First-principles data

compound & case & method & remark & Co 2p3/2 binding energy shift relative to the substrate peak [eV] & initial-state contribution to the substrate-referenced cobalt 2p3/2 binding-energy shift [eV] & relaxation contribution to the Co 2p3/2 chemical shift with respect to the substrate peak [eV] \\
\hline
clean Co(0001) & surface Co atom (bonded to 9 Co, and to Cl of the adsorbate; level with the adsorbate-free surface's top heavy atom; one of 9 alike) beside the adsorbed product of the step MoCl3* → MoCl2* + Cl* (earlier: MoCl5 dissociates at its bond to Cl, then the fragment gives Cl to the face), coverage 1.19 per nm² & r2SCAN ΔSCF on r2SCAN+rVV10 geometries & its lab check passed, but had no case like this; the product may have lower forms; about the mean of a spin-split line & -0.18 & -0.12 & -0.06 \\